According to MACE-MPA-0 (machine-learned potential), CPb2Si (space group No. 8) has a shear modulus (Hill average) of 11.81 GPa, a Young's modulus (Hill average) of 31.51 GPa, a Poisson's ratio (Hill average) of 0.335, a longitudinal speed of sound in a polycrystal of 2.489 km/s, a transverse speed of sound in a polycrystal of 1.241 km/s and an elastic Debye temperature of 142.5 K.
According to DFT (PBE), L21 AlFe2Nb has a shear modulus (Hill average) of 127.9 GPa, a Young's modulus (Hill average) of 319.4 GPa, an elastic constant C11 of 385.7 GPa, an elastic constant C12 of 125.4 GPa and an elastic constant C44 of 126.4 GPa.
According to PET-MAD-S 1.6 (machine-learned potential), HgLi2Sn (space group No. 216) has a shear modulus (Hill average) of 10.98 GPa, a Young's modulus (Hill average) of 30.27 GPa, an elastic constant C11 of 43.14 GPa, an elastic constant C12 of 40.94 GPa, an elastic constant C44 of 31.49 GPa and a Poisson's ratio (Hill average) of 0.379.
According to MACE-MPA-0 (machine-learned potential), LaLuAl2O6 (space group P4/mmm) has a shear modulus (Hill average) of 123.1 GPa, a Young's modulus (Hill average) of 304.9 GPa, an elastic constant C11 of 329.8 GPa, an elastic constant C12 of 133.5 GPa, an elastic constant C13 of 119.0 GPa and an elastic constant C33 of 347.2 GPa.
According to MACE-MPA-0 (machine-learned potential), BiFeLa2O6 (space group No. 148) has a shear modulus (Hill average) of 33.83 GPa, a Young's modulus (Hill average) of 90.57 GPa, an elastic constant C11 of 190.5 GPa, an elastic constant C12 of 92.89 GPa, an elastic constant C13 of 46.14 GPa and an elastic constant C33 of 125.5 GPa.
At the MACE-MPA-0 (machine-learned potential) level, Al2InGaO6 (space group R3) shows a shear modulus (Hill average) of 94.74 GPa, a Young's modulus (Hill average) of 244.7 GPa, an elastic constant C11 of 355.3 GPa, an elastic constant C12 of 155.9 GPa, an elastic constant C13 of 108.5 GPa and an elastic constant C33 of 312.8 GPa.
According to SevenNet-l3i5 (machine-learned potential), NaO6Sn2Y (space group No. 123) has a shear modulus (Hill average) of 76.07 GPa, a Young's modulus (Hill average) of 195.8 GPa, an elastic constant C11 of 287.4 GPa, an elastic constant C12 of 73.63 GPa, an elastic constant C13 of 89.70 GPa and an elastic constant C33 of 298.5 GPa.
According to MACE-MPA-0 (machine-learned potential), GaIn2Sb3 (space group No. 156) has a shear modulus (Hill average) of 19.40 GPa, a Young's modulus (Hill average) of 50.63 GPa, an elastic constant C11 of 74.55 GPa, an elastic constant C12 of 29.67 GPa, an elastic constant C13 of 24.67 GPa and an elastic constant C33 of 82.28 GPa.
At the DFT (PBE) level, marcasite-type As2Ru (space group No. 58) shows a shear modulus (Hill average) of 105.8 GPa, a Young's modulus (Hill average) of 257.3 GPa, a Poisson's ratio (Hill average) of 0.216, a longitudinal speed of sound in a polycrystal of 6.019 km/s and a transverse speed of sound in a polycrystal of 3.623 km/s.
According to r2SCAN meta-GGA, AsNb (space group No. 109) has a shear modulus (Hill average) of 94.76 GPa, a Young's modulus (Hill average) of 240.0 GPa, an elastic constant C11 of 289.2 GPa, an elastic constant C12 of 143.1 GPa, an elastic constant C13 of 114.7 GPa and an elastic constant C33 of 234.6 GPa.
According to PET-OMAD-S (machine-learned potential), CdP2Sn chalcopyrite has a shear modulus (Hill average) of 30.23 GPa, a Young's modulus (Hill average) of 77.76 GPa, an elastic constant C11 of 86.38 GPa, an elastic constant C12 of 46.96 GPa, an elastic constant C13 of 47.99 GPa and an elastic constant C33 of 87.15 GPa.
According to SevenNet-l3i5 (machine-learned potential), GeO2 (space group No. 12) (in the unit cell of TiO2) has a shear modulus (Hill average) of 30.24 GPa and a Young's modulus (Hill average) of 74.00 GPa. Measurements on unstrained GeO2 (amorphous, glass) find a Young's modulus of 43.3 GPa. Measurements on unstrained GeO2 (amorphous, vitreous) find a shear modulus of 18.9 GPa (77 K).
According to PET-MAD-S 1.6 (machine-learned potential), C5Si4Sn (space group No. 160) has a shear modulus (Hill average) of 147.8 GPa, a Young's modulus (Hill average) of 353.3 GPa, an elastic constant C11 of 418.9 GPa, an elastic constant C12 of 94.01 GPa, an elastic constant C13 of 59.01 GPa and an elastic constant C33 of 479.3 GPa.
At the PET-OMAD-S (machine-learned potential) level, Ge4PdPt3 (space group No. 6) shows a shear modulus (Hill average) of 52.55 GPa, a Young's modulus (Hill average) of 141.4 GPa, a Poisson's ratio (Hill average) of 0.345, a longitudinal speed of sound in a polycrystal of 4.188 km/s, a transverse speed of sound in a polycrystal of 2.035 km/s and an elastic Debye temperature of 269.8 K.
According to PET-MAD-S 1.6 (machine-learned potential), CdCs2H6Pb (space group No. 225) has a shear modulus (Hill average) of 19.27 GPa, a Young's modulus (Hill average) of 47.61 GPa, an elastic constant C11 of 45.82 GPa, an elastic constant C12 of 22.09 GPa, an elastic constant C44 of 26.67 GPa and a Poisson's ratio (Hill average) of 0.235.
According to PBE+D3(BJ), BrPZn2 (space group No. 160) (remark: doubtful) has a shear modulus (Hill average) of 13.48 GPa, a Young's modulus (Hill average) of 36.04 GPa, an elastic constant C11 of 93.31 GPa, an elastic constant C12 of 51.53 GPa, an elastic constant C13 of 11.25 GPa and an elastic constant C33 of 42.29 GPa.
According to PW91, AuCu3-type In3Sc has a shear modulus (Hill average) of 20.84 GPa, a Young's modulus (Hill average) of 55.59 GPa, an elastic constant C11 of 85.77 GPa, an elastic constant C12 of 40.62 GPa, an elastic constant C44 of 19.76 GPa and a Poisson's ratio (Hill average) of 0.334.
According to PW91, B1 LaP has a shear modulus (Hill average) of 45.06 GPa, a Young's modulus (Hill average) of 111.8 GPa, an elastic constant C11 of 162.7 GPa, an elastic constant C12 of 26.43 GPa, an elastic constant C44 of 33.96 GPa and a Poisson's ratio (Hill average) of 0.241.
According to DFT (PBEsol), Ca3OSn (space group No. 221) (in the unit cell of Sr3SnO) has a shear modulus (Hill average) of 29.32 GPa, a Young's modulus (Hill average) of 62.08 GPa, an elastic constant C11 of 50.97 GPa, an elastic constant C12 of 9.69 GPa and an elastic constant C44 of 37.09 GPa.
At the MACE-MPA-0 (machine-learned potential) level, K2TeCl6 (space group Fm-3m) shows a shear modulus (Hill average) of 3.48 GPa, a Young's modulus (Hill average) of 9.24 GPa, an elastic constant C11 of 11.70 GPa, an elastic constant C12 of 7.53 GPa, an elastic constant C44 of 4.91 GPa and a Poisson's ratio (Hill average) of 0.327.
At the GFN1-xTB (tight binding) level, wurtzite AsGa shows a shear modulus (Hill average) of 29.79 GPa, a Young's modulus (Hill average) of 75.82 GPa, an energy relative to the zinc blende structure of 4.91 meV/atom, a Poisson's ratio (Hill average) of 0.273, a Vickers hardness (empirical estimate) of 4.498 GPa and a longitudinal speed of sound in a polycrystal of 4.372 km/s. Experimentally, AsGa (F-43m) has a shear modulus of 48.7 GPa, a Young's modulus of 119 GPa (single crystal) and a longitudinal speed of sound of 5.12 km/s. Experimentally, AsGa (phase not stated) has a Knoop hardness of 750 kgf/mm² (single crystal, 25 g indentation load). Experimentally, AsGa (sphalerite, F-43m) has a Poisson's ratio of 0.29.
According to PET-MAD-S 1.6 (machine-learned potential), AlBrCuN (space group No. 24) has a shear modulus (Hill average) of 40.23 GPa, a Young's modulus (Hill average) of 104.7 GPa, a Poisson's ratio (Hill average) of 0.302, a longitudinal speed of sound in a polycrystal of 5.495 km/s, a transverse speed of sound in a polycrystal of 2.929 km/s and an elastic Debye temperature of 384.0 K.
At the DFT (PBE) level, AlAsIn2P2 (space group No. 156) shows a shear modulus (Hill average) of 32.54 GPa, a Young's modulus (Hill average) of 82.97 GPa, an elastic constant C11 of 110.5 GPa, an elastic constant C12 of 39.22 GPa and an elastic constant C13 of 32.94 GPa.
According to r²SCAN+rVV10, WO3 (space group P4/nmm) has a shear modulus (Hill average) of 101.6 GPa, a Young's modulus (Hill average) of 257.9 GPa, an energy relative to the P6/mmm structure of -32.73 meV/atom, a Poisson's ratio (Hill average) of 0.269 and a longitudinal speed of sound in a polycrystal of 6.820 km/s.